## Ba2ZrS4 [P21/m]
r2SCAN+rVV10 results
field gradient Vzz (Zr): 4.74 ×10²¹ V/m²
field gradient's asymmetry (Zr): 0.26
quadrupole coupling size (Zr): 20.2 MHz
highest NQR line (Zr): 5.97 MHz

## CaV4O4(PO4)4 [P-1]
r2SCAN+U results
mean Bader basin volume (Ca): 12.1 Å³
mean Bader basin volume (V): 6.6 Å³
mean Bader basin volume (P): 2.7 Å³
mean Bader basin volume (O): 14.4 Å³

## Ta3PuRb2O12 [R-3m]
r2SCAN meta-GGA results
electron density of states mass: 1.7 m_e
effective density of conduction states at 300 K: 5.4e+19 per cm³
distance to the next conduction band of its spin: 0.12 eV
hole mass: 2.8 m_e
hole density of states mass: 11 m_e
effective density of valence states at 300 K: 9.8e+20 per cm³

## Rh3Mg7 [C2/m]
r2SCAN meta-GGA results
computed band gap: 0.00 eV

## C11H14ClN3O2S [P-1]
r2SCAN+rVV10 results
field gradient Vzz (S): 18.4 ×10²¹ V/m²
field gradient's asymmetry (S): 0.81
quadrupole coupling size (S): 30.8 MHz
highest NQR line (S): 17.0 MHz
field gradient Vzz (Cl): 35.0 ×10²¹ V/m²
field gradient's asymmetry (Cl): 0.14

## MoCs3F8 [I-42m]
r2SCAN+U results
mean electron effective mass: 3.80 m_e

## CmSiBO5 [P3_1]
r2SCAN shifted to the HSE06 gap results
refractive index at long wavelengths: 1.76
electronic permittivity: 3.11
refractive index at 589 nm: 1.78
birefringence at long wavelengths: 0.016
birefringence at 589 nm: 0.016
Abbe number: 78

## ZnRb2P2Se6 [P-1]
r2SCAN+rVV10 results
nearest neighbours (P–Se): 2.13 Å
nearest neighbours (Zn–Se): 2.46 Å
nearest neighbours (Rb–Se): 3.45 Å

## Co3P2 [P-4m2]
r2SCAN meta-GGA results
interband ε2 (3 eV): 15
interband ε2 (5 eV): 9.8

## Sc2B3C2 [Cmmm]
r2SCAN meta-GGA results
mean interband ε2 from 800 to 2500 nm: 11

## ordered Ba0.5Sr0.5Pt4B [P6/mmm]
r2SCAN meta-GGA results
width of hyperbolic range: 0.00 eV
mean interband ε2 from 800 to 2500 nm: 33

## MoTiP2 [P-3m1]
r2SCAN meta-GGA results
absorption of a small sphere in water (400 to 700 nm): 14 μm²/μm³
absorption of a small sphere in water (700 to 1350 nm): 4.2 μm²/μm³